Computed values

We ran scalar-relativistic ωB97M-V on the isolated neutral Mo–Pt diatomic system (lowest state found, impact parameter b = 0, vs. E_cm) (remark: not checked against measurements; lacks spin-orbit coupling, which matters here) and found that its closest-approach distance at 1 eV is 1.848 Å, its closest-approach distance at 3 eV is 1.770 Å, its closest-approach distance at 10 eV is 1.612 Å, its closest-approach distance at 30 eV is 1.420 Å and its closest-approach distance at 100 eV is 1.182 Å.

When an isolated pair of neutral Ne and P atoms (lowest electronic state found, head-on collision, by centre-of-mass energy) is calculated with scalar-relativistic Hartree-Fock (remark: not checked against measurements), the closest-approach distance at 1 eV is 2.225 Å, the closest-approach distance at 3 eV is 1.844 Å, the closest-approach distance at 10 eV is 1.309 Å, the closest-approach distance at 30 eV is 1.020 Å, the closest-approach distance at 100 eV is 0.776 Å and the closest-approach distance at 300 eV is 0.573 Å.

When an isolated pair of neutral O and Ca atoms (lowest electronic state found, head-on collision, by centre-of-mass energy) is calculated with scalar-relativistic MP2 (remark: not checked against measurements), the closest-approach distance at 1 eV is 1.342 Å, the closest-approach distance at 3 eV is 1.285 Å, the closest-approach distance at 10 eV is 1.146 Å, the closest-approach distance at 30 eV is 0.956 Å, the closest-approach distance at 300 eV is 0.561 Å and the closest-approach distance at 1000 eV is 0.3546 Å.

We ran scalar-relativistic MP2 on an isolated pair of neutral Ag and Pt atoms (lowest electronic state found, head-on collision, by centre-of-mass energy) (remark: not checked against measurements; lacks spin-orbit coupling, which matters here) and found that its closest-approach distance at 1 eV is 1.968 Å, its closest-approach distance at 3 eV is 1.879 Å, its closest-approach distance at 10 eV is 1.706 Å, its closest-approach distance at 30 eV is 1.496 Å and its closest-approach distance at 100 eV is 1.232 Å.

We ran scalar-relativistic CCSD(T) on the isolated neutral Mg–Mn diatomic system (lowest state found, impact parameter b = 0, vs. E_cm) (remark: not checked against measurements) and found that its closest-approach distance at 300 eV is 0.638 Å, its closest-approach distance at 1000 eV is 0.4244 Å and its closest-approach distance at 3000 eV is 0.2771 Å.

When an isolated pair of neutral Ti and Br atoms (lowest electronic state found, head-on collision, by centre-of-mass energy) is calculated with scalar-relativistic r²SCAN (remark: not checked against measurements; r2SCAN's free Ti atom has a configuration that isn't the lowest in CCSD(T)), the closest-approach distance at 1 eV is 1.766 Å, the closest-approach distance at 3 eV is 1.696 Å, the closest-approach distance at 10 eV is 1.539 Å, the closest-approach distance at 30 eV is 1.324 Å and the closest-approach distance at 100 eV is 1.042 Å.

When an isolated pair of neutral Al and Fe atoms (lowest electronic state found, head-on collision, by centre-of-mass energy) is calculated with scalar-relativistic MP2 (remark: not checked against measurements; less sure, as one determinant describes the pair poorly), the closest-approach distance at 1 eV is 1.848 Å, the closest-approach distance at 3 eV is 1.632 Å and the closest-approach distance at 30 eV is 1.129 Å.

We ran scalar-relativistic CCSD(T) on the isolated neutral Os–Pb diatomic system (lowest state found, impact parameter b = 0, vs. E_cm) (remark: not checked against measurements; lacks spin-orbit coupling, which matters here) and found that its closest-approach distance at 1 eV is 2.041 Å, its closest-approach distance at 3 eV is 1.962 Å, its closest-approach distance at 10 eV is 1.800 Å, its closest-approach distance at 30 eV is 1.579 Å and its closest-approach distance at 100 eV is 1.299 Å.

We ran scalar-relativistic PBE0 on the isolated neutral Mg–Rh diatomic system (lowest state found, impact parameter b = 0, vs. E_cm) (remark: not checked against measurements) and found that its closest-approach distance at 1 eV is 1.819 Å, its closest-approach distance at 3 eV is 1.695 Å, its closest-approach distance at 10 eV is 1.480 Å, its closest-approach distance at 30 eV is 1.238 Å, its closest-approach distance at 100 eV is 0.976 Å and its closest-approach distance at 300 eV is 0.735 Å.

When the isolated neutral K–Mn diatomic system (lowest state found, impact parameter b = 0, vs. E_cm) is calculated with scalar-relativistic r²SCAN (remark: not checked against measurements), the closest-approach distance at 1000 eV is 0.4869 Å and the closest-approach distance at 3000 eV is 0.3261 Å.

We ran scalar-relativistic LDA on the isolated neutral O–K diatomic system (lowest state found, impact parameter b = 0, vs. E_cm) (remark: not checked against measurements) and found that its closest-approach distance at 1 eV is 1.410 Å, its closest-approach distance at 3 eV is 1.321 Å, its closest-approach distance at 10 eV is 1.142 Å, its closest-approach distance at 30 eV is 0.950 Å, its closest-approach distance at 100 eV is 0.743 Å and its closest-approach distance at 300 eV is 0.556 Å.

We ran scalar-relativistic MP2 on the isolated neutral Li–Cu diatomic system (lowest state found, impact parameter b = 0, vs. E_cm) (remark: not checked against measurements) and found that its closest-approach distance at 1000 eV is 0.2634 Å and its closest-approach distance at 3000 eV is 0.1554 Å.